Simulation summary

## C4 Pt1 Si4 Sn1 (space group No. 156)
DFT-PBEsol results
ρ_calc: 6.226 g/cm^3
average nearest-neighbour interatomic distance: 1.934 Å
a-axis lattice constant: 3.174 Å
lattice parameter c: 14.50 Å
avg. NN distance at the Pt site (3 neighbors): 2.304 Å